stack of MoSe2, WSe2 and WSe2 (bottom to top) in AbA BaB CbC stacking, stacking sequence read from the bottom up, capital letters denote anions, lattice-matched by strain | r2SCAN+rVV10 (remark: not checked against measurements) | CBM weight on layer 2 from the bottom 0.00 % | CBM weight on layer 3 from the bottom 0.00 %
WS2/MoS2/WS2 van der Waals heterostructure with the stacking sequence AbA/BcB/AbA, stacking sequence read from the bottom up, capital letters denote anions, lattice-matched by strain | HSE06 on r2SCAN+rVV10 geometries (remark: not checked against measurements) | CBM weight on layer 2 from the bottom 100 % | CBM weight on layer 3 from the bottom 0.00 %